First-principles data

A C atom (bonded to O and Co, and to 3 Ru of the surface) of intact adsorbed Co(CO)3(NO) on clean Ru(0001) (adsorbed at an areal density of 0.99/nm²) was studied in r²SCAN+rVV10 (remark: partly dissociated, with a bond stretched by over 18%), where its bond length C-O equals 1.22 Å, its bond length C-Co equals 1.84 Å, its shortest bond length C-Ru (to the surface) equals 2.10 Å, its longest bond length C-Ru (to the surface) equals 2.47 Å and its height above the adsorbate-free surface's top heavy atom equals 1.7 Å.
Within r²SCAN+rVV10, a C atom (bonded to O and 2 C; one of 2 alike) of intact adsorbed acetylacetone (enol) on hydroxylated monoclinic HfO$_{2}$(001) surface (7.6 bridging OH/nm²) (adsorbed at an areal density of 0.95/nm²) (remark: at best metastable, as a reacted form is lower) is found to have a bond length C-O of 1.27 Å, a shortest bond length C-C of 1.42 Å, a longest bond length C-C of 1.50 Å and a height above the adsorbate-free surface's top heavy atom of 2.1 Å.